Within PET-OMat-S (machine-learned potential), Cd6HgTe7 (R3m) (+1.5% uniaxial strain along [0001]) is found to have a ΔE vs. the undeformed cell of 1.275 meV atom⁻¹ and a σ (uniaxial, tension positive) of 0.737 GPa. HfZrTi2Si8 (C222) (+1.2% shear strain between [100] and [001]) was studied in PET-OMat-S (machine-learned potential), where its ΔE vs. the undeformed cell equals 0.624 meV atom⁻¹ and its shearing stress equals 1.062 GPa. MgSnZn2O4 (P-42m) (-0.8% uniaxial strain along [001]) was studied in PBEsol, where its ΔE vs. the undeformed cell equals 0.173 meV atom⁻¹ and its σ (uniaxial, tension positive) equals -0.428 GPa. Within rigid-ion Morse (force field), tetragonal CaTiO3 (I4/mcm) (-1% uniaxial strain along [110]) is found to have a ΔE vs. the undeformed cell of 0.783 meV atom⁻¹ and a σ (uniaxial, tension positive) of -2.235 GPa. Sr2ScTaO6 (P4/mmm) (+3.6% shear strain between [110] and [001]) was studied in LDA, where its ΔE vs. the undeformed cell equals 4.029 meV atom⁻¹ and its shearing stress equals 2.817 GPa. Within r2SCAN, YSc4N5 (I4/m) (+2% biaxial strain in the (110) plane) is found to have a ΔE vs. the undeformed cell of 12.79 meV atom⁻¹ and a mean in-plane normal stress in the tension-positive convention of 8.143 GPa. MgCdZn2O4 (P3m1) (+2.25% biaxial strain in the (11-20) plane, other dimensions held) was studied in PBE, where its ΔE vs. the undeformed cell equals 9.105 meV atom⁻¹ and its mean in-plane normal stress in the tension-positive convention equals 5.295 GPa. Cu2ZnO4 (I41/a) (-0.5% biaxial strain in the (110) plane) was studied in PBEsol, where its ΔE vs. the undeformed cell equals 0.289 meV atom⁻¹ and its mean in-plane normal stress in the tension-positive convention equals -0.806 GPa. Within PBE, RuV2WO10 (Pmn21) (+3% biaxial strain in the (001) plane) is found to have a ΔE vs. the undeformed cell of 11.55 meV atom⁻¹ and a mean in-plane normal stress in the tension-positive convention of 3.835 GPa. Ag3AuCu2Sn2 (Pm) (+1.5% biaxial strain in the (010) plane) was studied in PW91 (remark: doubtful), where its ΔE vs. the undeformed cell equals 2.226 meV atom⁻¹. Within r2SCAN, Ga2Al2N2AsP (P2) (+0.5% biaxial strain in the (001) plane) is found to have a ΔE vs. the undeformed cell of 0.459 meV atom⁻¹ and a mean in-plane normal stress in the tension-positive convention of 0.929 GPa. Sr2RuNbO6 (C2/m) (+0.8% biaxial strain in the (001) plane) was studied in MACE-MPA-0 (machine-learned potential), where its ΔE vs. the undeformed cell equals 1.078 meV atom⁻¹ and its mean in-plane normal stress in the tension-positive convention equals 1.649 GPa.